First-principles data

With PBEsol+DMFT, we obtain for C₄Hf₂SnTi in P3m1, #156 a long-time d-shell moment in the paramagnet (maximum over sites) of 0.000 μB and a largest unscreened (instantaneous) d-shell local moment of 1.469 μB.
With PBEsol+DMFT, we obtain for CaFeOS in P2₁, #4 ((100) biaxial strain, ε = +2.4%) a long-time d-shell moment in the paramagnet (maximum over sites) of 3.801 μB and a largest unscreened (instantaneous) d-shell local moment of 3.830 μB.
Calculations on cubic perovskite BaFeO₃ with PBEsol+DMFT yield a long-time d-shell moment in the paramagnet (maximum over sites) of 3.808 μB and a largest unscreened (instantaneous) d-shell local moment of 3.964 μB.
With PBEsol+DMFT, we obtain for Al₂NbPt in P4/mmm, #123 a long-time d-shell moment in the paramagnet (maximum over sites) of 0.110 μB, a largest unscreened (instantaneous) d-shell local moment of 1.712 μB and a quasiparticle mass enhancement 1/Z of 1.082.
With PBEsol+DMFT, we obtain for Fe₂Pd₅Pt in I4/mmm, #139 a long-time d-shell moment in the paramagnet (maximum over sites) of 2.982 μB and a largest unscreened (instantaneous) d-shell local moment of 3.095 μB.
Calculations on Mg4Mn4Si3Ge in I4mm with PBEsol+DMFT (remark: not the ground state) yield a long-time d-shell moment in the paramagnet (maximum over sites) of 2.205 μB and a largest unscreened (instantaneous) d-shell local moment of 2.762 μB.
Calculations on rutile NbO₂ (pressure: 2.5 GPa) with PBEsol+DMFT yield a long-time d-shell moment in the paramagnet (maximum over sites) of 0.144 μB, a largest unscreened (instantaneous) d-shell local moment of 1.441 μB and a quasiparticle mass enhancement 1/Z of 1.164.
With PBEsol+DMFT, we obtain for TiWPtAl3 in Amm2 a long-time d-shell moment in the paramagnet (maximum over sites) of 0.105 μB, a largest unscreened (instantaneous) d-shell local moment of 1.603 μB and a quasiparticle mass enhancement 1/Z of 1.077.
With PBEsol+DMFT, we obtain for V2ZrS5Te in P3m1 a long-time d-shell moment in the paramagnet (maximum over sites) of 0.653 μB, a largest unscreened (instantaneous) d-shell local moment of 1.911 μB and a quasiparticle mass enhancement 1/Z of 1.632.
With PBEsol+DMFT, we obtain for Pb2NiN2 in I4/mmm (on the lattice of Ca2NiN2) a long-time d-shell moment in the paramagnet (maximum over sites) of 0.090 μB, a largest unscreened (instantaneous) d-shell local moment of 0.931 μB and a quasiparticle mass enhancement 1/Z of 1.162.
With PBEsol+DMFT, we obtain for Ni₈Re in I4/mmm, #139 a long-time d-shell moment in the paramagnet (maximum over sites) of 0.146 μB, a largest unscreened (instantaneous) d-shell local moment of 1.043 μB and a quasiparticle mass enhancement 1/Z of 1.621.
With PBEsol+DMFT, we obtain for Al₃FeMn₂ in P4/mmm, #123 (under +4.5% shear between [001] and [110]) a long-time d-shell moment in the paramagnet (maximum over sites) of 2.140 μB and a largest unscreened (instantaneous) d-shell local moment of 2.672 μB.
Calculations on As₃MoTaW in R3, #146 with PBEsol+DMFT yield a long-time d-shell moment in the paramagnet (maximum over sites) of 0.146 μB, a largest unscreened (instantaneous) d-shell local moment of 1.767 μB and a quasiparticle mass enhancement 1/Z of 1.063.
Calculations on ReB2-type B₂Ru with PBEsol+DMFT yield a long-time d-shell moment in the paramagnet (maximum over sites) of 0.108 μB, a largest unscreened (instantaneous) d-shell local moment of 1.527 μB and a quasiparticle mass enhancement 1/Z of 1.109.
Calculations on C₃Mn₈N in C2/m, #12 with PBEsol+DMFT yield a long-time d-shell moment in the paramagnet (maximum over sites) of 2.495 μB and a largest unscreened (instantaneous) d-shell local moment of 3.015 μB.
Calculations on C₂NbZr in R-3m, #166 with PBEsol+DMFT yield a long-time d-shell moment in the paramagnet (maximum over sites) of 0.053 μB, a largest unscreened (instantaneous) d-shell local moment of 1.645 μB and a quasiparticle mass enhancement 1/Z of 1.037.
With PBEsol+DMFT, we obtain for Cr₃Si in Pm-3n, #223 a long-time d-shell moment in the paramagnet (maximum over sites) of 0.098 μB, a largest unscreened (instantaneous) d-shell local moment of 1.919 μB and a quasiparticle mass enhancement 1/Z of 1.240.
Calculations on GePRu₂Sc in I4mm, #107 with PBEsol+DMFT yield a long-time d-shell moment in the paramagnet (maximum over sites) of 0.000 μB, a largest unscreened (instantaneous) d-shell local moment of 1.434 μB and a quasiparticle mass enhancement 1/Z of 1.065.
With PBEsol+DMFT, we obtain for MgRuIn in Pmmm a long-time d-shell moment in the paramagnet (maximum over sites) of 0.200 μB, a largest unscreened (instantaneous) d-shell local moment of 1.391 μB and a quasiparticle mass enhancement 1/Z of 1.292.
Calculations on kullerudite (NiSe₂) with PBEsol+DMFT yield a long-time d-shell moment in the paramagnet (maximum over sites) of 0.246 μB, a largest unscreened (instantaneous) d-shell local moment of 1.085 μB and a quasiparticle mass enhancement 1/Z of 1.476.
Calculations on IrMo in Cmmm, #65 with PBEsol+DMFT yield a long-time d-shell moment in the paramagnet (maximum over sites) of 0.100 μB, a largest unscreened (instantaneous) d-shell local moment of 1.762 μB and a quasiparticle mass enhancement 1/Z of 1.075.
With PBEsol+DMFT, we obtain for Ni₄O₈Sr in R-3m, #166 a long-time d-shell moment in the paramagnet (maximum over sites) of 1.751 μB and a largest unscreened (instantaneous) d-shell local moment of 1.824 μB.
Calculations on LaNiP in I4₁md, #109 with PBEsol+DMFT yield a long-time d-shell moment in the paramagnet (maximum over sites) of 0.048 μB, a largest unscreened (instantaneous) d-shell local moment of 0.994 μB and a quasiparticle mass enhancement 1/Z of 1.148.
With PBEsol+DMFT, we obtain for NiRhSi₂ in P4mm, #99 a long-time d-shell moment in the paramagnet (maximum over sites) of 0.043 μB, a largest unscreened (instantaneous) d-shell local moment of 1.132 μB and a quasiparticle mass enhancement 1/Z of 1.037.